| formula | symmetry | case | theory | result | measured |
|---|---|---|---|---|---|
| KAsO₂NH | #148 | - | HSE06 | calculated least direct gap 5.75 eV | - |
| Ag2O3 | Fdd2 | - | HSE06 | calculated least direct gap 2.12 eV; calculated band gap with spin-orbit coupling 1.91 eV; density 6.90 g/cm³; energy above competing phases 318 meV/atom | density 7.084 g/cm³ |
| Rb₂Sn₂Te₃ | #14 | - | HSE06 | calculated least direct gap 1.87 eV; calculated band gap with spin-orbit coupling 1.46 eV | - |
| CaTiTeO₆ | #149 | - | HSE06 | calculated least direct gap 4.71 eV; calculated band gap with spin-orbit coupling 4.40 eV; density 4.48 g/cm³; energy above competing phases -26 meV/atom | - |
| kesterite Cu₂ZnSiTe₄ | - | no spin | HSE06 | calculated least direct gap 1.55 eV; density 5.63 g/cm³ | Cu2ZnSiTe4 (stannite, I-42m): band gap 1.47 eV (300 K, direct), density 5.77 g/cm³ (300 K, X-ray) |
| Sr4(CN2)N2 | Pnma | - | HSE06 | calculated least direct gap 2.27 eV | - |
| stannite-type Ag₂ZnSnS₄ | - | - | HSE06 | calculated least direct gap 1.36 eV | - |
| CaBiS₂I | #12 | - | HSE06 | calculated least direct gap 2.38 eV; density 4.96 g/cm³; energy above competing phases 14 meV/atom | - |
| BiGa2S4 | P4/nnc | - | HSE06 | calculated least direct gap 3.44 eV; calculated band gap with spin-orbit coupling 2.40 eV | - |
| Ag₂CdSiTe₃Se | #1 | - | r2SCAN | calculated least direct gap 1.05 eV | - |
| Bi₃InO₆ | #206 | - | HSE06 | calculated least direct gap 3.41 eV | - |
| K₃AlSe₃ | #14 | - | HSE06 | calculated least direct gap 3.69 eV; calculated band gap with spin-orbit coupling 3.50 eV | - |
| SrHgHf₇O₁₆ | #146 | - | PBE0 | calculated least direct gap 4.51 eV; density 9.58 g/cm³; energy above competing phases 41 meV/atom | - |
| LiSiB | #216 | - | HSE06 | calculated least direct gap 3.14 eV | - |
| PbUF6 | Fm-3m | - | HSE06 | calculated least direct gap 3.61 eV; calculated band gap with spin-orbit coupling 3.22 eV | - |
| tetragonal spinel LiZnNbO₄ | - | - | HSE06 | calculated least direct gap 4.73 eV; calculated band gap with spin-orbit coupling 4.58 eV | - |
| CaTi₂SnO₆ | #38 | - | HSE06 | calculated least direct gap 2.87 eV; calculated band gap with spin-orbit coupling 2.87 eV | - |
| NaBa3NbO6 | R-3c | - | HSE06 | calculated least direct gap 4.64 eV | - |
| ordered Cd₀.₈Zn₀.₂Se | #160 | - | HSE06 | calculated least direct gap 1.54 eV; calculated band gap with spin-orbit coupling 1.40 eV | - |
| Al2Te2Se | Imm2 | - | HSE06 | calculated least direct gap 2.70 eV | - |
| ZnCN₂ | #166 | - | HSE06 | calculated least direct gap 4.77 eV | - |
| Mg2AsN3 | Cmc21 | - | HSE06 | calculated least direct gap 4.25 eV; calculated band gap with spin-orbit coupling 4.15 eV | - |
| K₂TiSi₃O₉ | #176 | - | HSE06 | calculated least direct gap 5.18 eV | - |
| Fe₇(BP₄O₁₆)(PO₄)₄ | #1 | - | r2SCAN+U | calculated least direct gap 3.03 eV | - |
| Zn₂GaPN₄ | #82 | - | HSE06 | calculated least direct gap 4.41 eV | - |
| Ba₂SiS₄ | #62 | - | HSE06 | calculated least direct gap 4.12 eV; calculated band gap with spin-orbit coupling 4.12 eV | - |
| HgAsI | P21/m | - | rev-vdW-DF2 | calculated least direct gap 0.86 eV | - |
| BaSr₅O₆ | #12 | - | HSE06 | calculated least direct gap 4.44 eV | - |
| Na2CN2 | C2/m | - | HSE06 | calculated least direct gap 4.86 eV | - |
| Sc₂HfO₅ | #62 | - | HSE06 | calculated least direct gap 5.02 eV; calculated band gap with spin-orbit coupling 5.02 eV; density 5.97 g/cm³; energy above competing phases 141 meV/atom | - |
| SrSn₂O₃ | #54 | - | HSE06 | calculated least direct gap 3.00 eV; calculated band gap with spin-orbit coupling 2.77 eV | - |
| Cs₂Te | #62 | - | HSE06 | calculated least direct gap 2.65 eV | band gap 3.3 eV |